FrZn4P3 (#123) by r²SCAN + SOC => valence split off energy 0.10 eV, valence spin splitting 0.00 meV, valence spin splitting coefficient α 0.00 eV Å, conduction spin splitting 0.00 meV, conduction spin splitting coefficient α 0.00 eV Å
Rb2Pu3OsO12 (#2) by r²SCAN+U => mean Bader charge (Rb) 0.90 e, mean Bader charge (Pu) 2.56 e, mean Bader charge (Os) 2.79 e, mean Bader charge (O) -1.02 e
BaMg2P2 (#164) by r²SCAN+rVV10 => electron mass (in the ab plane) 0.31 m_e, electron mass (along c) 1.5 m_e
Y3CP (Cmcm) by r2SCAN meta-GGA => mean Bader basin volume (Y) 17.2 Å³, mean Bader basin volume (C) 21.2 Å³, mean Bader basin volume (P) 31.7 Å³
CuFe2(P2O7)2 (#14) by HSE06 hybrid DFT => calculated least direct gap 3.88 eV
Nb3Se3S (#176) by r2SCAN meta-GGA => states at the Fermi level per eV per atom of its element (Nb 4d) 0.80, states at the Fermi level per eV per atom of its element (Se 4p) 0.15, states at the Fermi level per eV per atom of its element (S 3p) 0.20
FeNi (#164) by HSE06 hybrid DFT => calculated band gap 0.0 eV
C4H16Fe3N4Se4 (#15) by r²SCAN+rVV10 => electron density of states mass 7.5 m_e, effective density of conduction states at 300 K 5.2e+20 per cm³, distance to the next conduction band of its spin 0.00 eV, hole density of states mass 20 m_e, effective density of valence states at 300 K 2.2e+21 per cm³, distance to the next valence band of its spin 0.00 eV
Tb2ZnMnO6 (P21/c) by r²SCAN+U => energy of formation -3.0 eV per atom
CrV2O6 (#12) by r²SCAN+U => mean Bader basin volume (Cr) 8.6 Å³, mean Bader basin volume (V) 6.6 Å³, mean Bader basin volume (O) 12.2 Å³
Pb2HgO2(SO4) (#5) by r²SCAN shifted to the HSE06 gap => refractive index at long wavelengths 2.00, electronic permittivity 3.99, refractive index at 589 nm 2.06, birefringence at long wavelengths 0.088, birefringence at 589 nm 0.087, Abbe number 23
BaZnS2 (#62) by HSE06 hybrid DFT => calculated least direct gap 2.79 eV, calculated band gap with spin-orbit coupling 2.79 eV